Simulation summary

Calculations on InSnTe3 (space group #162) with HSE06+D3(BJ) yield a B_0 of 33 GPa. With MACE-MPA-0 (machine-learned potential), we obtain for La2AuAl7 (space group #115) a B_0 of 83 GPa. With optB88-vdW, we obtain for LiCuSc2S4 (space group #121) a B_0 of 54 GPa. With PET-OMat-S (machine-learned potential), we obtain for NbV3Se10 (space group #1) a B_0 of 54 GPa. Calculations on HfTi2Ru3 (space group #123) with PET-OMAD-S (machine-learned potential) yield a B_0 of 202 GPa. With PET-OMat-S+D3(BJ) (machine-learned potential), we obtain for Ca2CdI6 (space group #162) a B_0 of 15 GPa. Calculations on ScInSb2Se6 (space group Pm) with rVV10 yield a B_0 of 36 GPa. With PBEsol, we obtain for WCuIrRh (space group #119) a B_0 of 307 GPa.